Computed values

Task: estimate the r2SCAN+rVV10 result for Br6 Ga1 K1 Th1 (space group #163).
Answer: avg. Bader charge (K) 0.86 e, avg. Bader charge (Ga) 0.69 e, avg. Bader charge (Th) 2.45 e and avg. Bader charge (Br) -0.67 e

Q: What does r2SCAN give for ordered Mg₀.₅Zn₀.₅Ag₃ (space group #123)?
A: The avg. Bader charge (Mg) is 1.57 e, the avg. Bader charge (Ag) is -0.31 e and the avg. Bader charge (Zn) is 0.31 e.